1. gas-phase reaction Rh(thd)(CO)2 + H2 → RhH(CO)2 + Hthd, thd: 2,2,6,6-tetramethyl-3,5-heptanedionato: CCSD(T)//ωB97M-V (remark: not checked against measurements; the saddle lies below the separated products; oxidative addition wasn't searched) one-step activation enthalpy at 298 K relative to the separated reactants 126.4 kJ/mol
2. gas-phase reaction Al(CH2CHCH2)(N(CH3)2)2 → Al(CH2CHCH)(N(CH3)2) + HN(CH3)2: PBE0-D3(BJ) (remark: the same calculation in ωB97M-V missed its lab check on main-group barriers; the saddle lies below the separated products) ΔH‡_298 (single step) 140.0 kJ/mol, ΔS‡(298 K, 1 bar), single step -19 J/(mol K)
3. the gas-phase reaction InH3 + NH3 → InH2(NH2) + H2: ωB97M-V//PBE0-D3(BJ) (remark: not checked against measurements; the barrier from the reactants' complex may be much higher) one-step activation enthalpy at 298 K relative to the separated reactants 76.0 kJ/mol, apparent Gibbs free energy barrier of the single step at 298 K and 1 bar, relative to infinitely separated reactants 115 kJ/mol, apparent Gibbs free energy barrier of the single step at 500 K and 1 bar, relative to infinitely separated reactants 141 kJ/mol, apparent Gibbs free energy barrier of the single step at 700 K and 1 bar, relative to infinitely separated reactants 167 kJ/mol
4. gas-phase reaction As(OEt)3 + HF → AsF(OEt)2 + EtOH: r²SCAN-D4//PBE0-D3(BJ) (remark: not checked against measurements; the barrier from the reactants' complex may be much higher) one-step activation enthalpy at 298 K relative to the separated reactants 30.9 kJ/mol